Simulation summary

Formula & Symmetry & Theory & Result \\
\hline
Ti₆Sn₂N & P3̄m1 & r²SCAN & electric field gradient (EFG) Vzz at titanium nuclei -4.37 ×10²¹ V/m²; ηQ(Ti) 0.92; absolute value of the nuclear quadrupole coupling constant of titanium 26.1 MHz; highest Ti NQR frequency 5.09 MHz; electric field gradient (EFG) Vzz at tin nuclei 0.72 ×10²¹ V/m²; ηQ(Sn) 0.00 \\
ScMg₂Rh & Cmcm & r²SCAN & electric field gradient (EFG) Vzz at scandium nuclei 4.36 ×10²¹ V/m²; ηQ(Sc) 0.50; absolute value of the nuclear quadrupole coupling constant of scandium 23.2 MHz; highest Sc NQR frequency 4.84 MHz; electric field gradient (EFG) Vzz at magnesium nuclei -1.35 ×10²¹ V/m²; ηQ(Mg) 0.87 \\
Fe6GeSi & P4/mmm & r²SCAN & electric field gradient (EFG) Vzz at germanium nuclei 0.44 ×10²¹ V/m²; ηQ(Ge) 0.00; absolute value of the nuclear quadrupole coupling constant of germanium 2.11 MHz; highest Ge NQR frequency 0.351 MHz; electric field gradient (EFG) Vzz at silicon nuclei -0.17 ×10²¹ V/m²; ηQ(Si) 0.00 \\
MgRh₁₄Cu & P4/mmm & r²SCAN & electric field gradient (EFG) Vzz at magnesium nuclei 0.07 ×10²¹ V/m²; ηQ(Mg) 0.00; absolute value of the nuclear quadrupole coupling constant of magnesium 0.348 MHz; highest Mg NQR frequency 0.104 MHz; electric field gradient (EFG) Vzz at copper nuclei 0.60 ×10²¹ V/m²; ηQ(Cu) 0.00 \\
Ca₃MgGa & Pm3̄m & r²SCAN & electric field gradient (EFG) Vzz at magnesium nuclei -1.13 ×10²¹ V/m²; ηQ(Mg) 0.00; absolute value of the nuclear quadrupole coupling constant of magnesium 5.45 MHz; highest Mg NQR frequency 1.64 MHz; electric field gradient (EFG) Vzz at gallium nuclei -8.69 ×10²¹ V/m²; ηQ(Ga) 0.00 \\
NaNO2 & Imm2 & r²SCAN & electric field gradient (EFG) Vzz at sodium nuclei -0.49 ×10²¹ V/m²; ηQ(Na) 0.01; absolute value of the nuclear quadrupole coupling constant of sodium 1.24 MHz; highest Na NQR frequency 0.620 MHz; electric field gradient (EFG) Vzz at nitrogen nuclei -12.2 ×10²¹ V/m²; ηQ(N) 0.36 \\
CsRbZrF6 & P-31c & r²SCAN & electric field gradient (EFG) Vzz at fluorine nuclei 2.06 ×10²¹ V/m²; ηQ(F) 0.10 \\
CdGeBi₂ & I4̄2d & r2SCAN+rVV10 & electric field gradient (EFG) Vzz at cadmium nuclei 3.13 ×10²¹ V/m²; ηQ(Cd) 0.00; electric field gradient (EFG) Vzz at germanium nuclei 0.95 ×10²¹ V/m²; ηQ(Ge) 0.00; absolute value of the nuclear quadrupole coupling constant of germanium 4.49 MHz; highest Ge NQR frequency 0.748 MHz \\
CaY₄Sb₅ & Immm & r2SCAN+rVV10 & electric field gradient (EFG) Vzz at calcium nuclei -0.80 ×10²¹ V/m²; ηQ(Ca) 0.10; absolute value of the nuclear quadrupole coupling constant of calcium 0.786 MHz; highest Ca NQR frequency 0.168 MHz \\
MgGaAl2 & P4/mmm & r²SCAN & electric field gradient (EFG) Vzz at magnesium nuclei -0.16 ×10²¹ V/m²; ηQ(Mg) 0.00; absolute value of the nuclear quadrupole coupling constant of magnesium 0.763 MHz; highest Mg NQR frequency 0.229 MHz; electric field gradient (EFG) Vzz at gallium nuclei 1.62 ×10²¹ V/m²; ηQ(Ga) 0.00 \\
CuAg4Ga4 & I4/mmm & r²SCAN & electric field gradient (EFG) Vzz at copper nuclei -1.36 ×10²¹ V/m²; ηQ(Cu) 0.00; absolute value of the nuclear quadrupole coupling constant of copper 7.23 MHz; highest Cu NQR frequency 3.61 MHz; electric field gradient (EFG) Vzz at silver nuclei -2.12 ×10²¹ V/m²; ηQ(Ag) 0.33 \\
La6P2TeS3 & C2/m & r2SCAN+rVV10 & electric field gradient (EFG) Vzz at phosphorus nuclei 0.34 ×10²¹ V/m²; ηQ(P) 0.71; electric field gradient (EFG) Vzz at tellurium nuclei 1.27 ×10²¹ V/m²; ηQ(Te) 0.59 \\